PBEsol run on BaIn4GeSi2 (P4/mmm, tetragonal) (remark: without LO-TO splitting) finished: highest Γ-point phonon frequency = 359 cm-1
LDA run on Ti2HgCl4 (C2/m, monoclinic), at 2 GPa (remark: without LO-TO splitting) finished: highest Γ-point phonon frequency = 428 cm-1
HSE06 run on ordered Hg0.5Cd0.5S (Cm, monoclinic), on the lattice of HgZnS2 (remark: doubtful: this method may have relaxed the cell to another structure than the given one; without LO-TO splitting) finished: highest Γ-point phonon frequency = 351 cm-1
SevenNet-l3i5 (machine-learned potential) run on Ti4Cu (I4/mmm, tetragonal) (remark: without LO-TO splitting) finished: highest Γ-point phonon frequency = 197 cm-1